DFT results

Task: estimate the DFT-HSE06 result for the point defect V_As^{0} (site 1 of 3) in Ga4BAs3Sb2 (R3m, rhombohedral) (40-atom cell, from the pure elements) (remark: doubtful: it includes the strain energy of another functional's geometry).
Answer: formation energy 2.97 eV

Task: estimate the HSEsol result for the point defect Rh_Mg^{0} in Mg2RhGa (P63/mmc, hexagonal) (32-atom cell).
Answer: density of states within about 0.4 eV of the Fermi level 0.375 states/eV per atom